Simulation summary

## ZnCd3Te3Se (space group R3m, #160)
DFT-PBEsol results
lowest Γ-point phonon frequency excluding acoustic modes (imaginary reported as negative): 35.22 cm^-1

## Pb2CGe (space group I-42d, #122)
mBEEF results
remark: doubtful: it includes the strain energy of another functional's geometry
E_form: 0.9 eV/atom

## Li7O2I3 (space group I4/mmm)
DFT-PBEsol results
remark: without LO-TO splitting
top zone-centre optical mode: 580 cm^-1

## Ti3Nb3Al2C4 (space group P3m1)
DFT (r2SCAN) results
phonon-limited basal-plane resistivity at room temperature: 27.52 micro-ohm cm
c-axis electron-phonon resistivity at room temperature: 136.4 micro-ohm cm
electron-phonon coupling strength λ: 0.321
electronic MFP λe (T = 300 K): 6.975 nm

## NaSr2LaSe4 (space group P2/m, #10)
M06-SX results
computed band gap: 2.5 eV

## Ca6SeTeS4 (space group C2)
PET-OMAD-S (machine-learned potential) results
volume: 24 A^3/atom

## In2STe2 (space group Imm2)
DFT (r2SCAN) results
lowest Γ-point phonon frequency excluding acoustic modes (imaginary reported as negative): 47.86 cm^-1
directionally averaged lattice thermal conductivity κL at room temperature: 3.064 W/m·K
κl,avg (300 K, no isotope scattering): 3.092 W/m·K

## LaTeF (space group P4/nmm, #129)
MN12-L results
average electron effective mass: 0.42 m₀

## MgNb2S6 (space group C2/m, #12), in the MgV2S6 lattice
DFT-PBEsol results
computed band gap: 1.1 eV

## PtCu3Ag2 (space group P-3m1)
hybrid DFT (HSE06) results
volume: 15 A^3/atom

## AlB2-type scandium diboride, (0001) plane strained biaxially by +1.6%, remaining dimensions unchanged
DFT (LDA) results
remark: without LO-TO splitting
top zone-centre optical mode: 736 cm^-1

## Ga3AlNAs3 (space group Amm2)
DFT (r2SCAN) results
computed band gap: 0.0 eV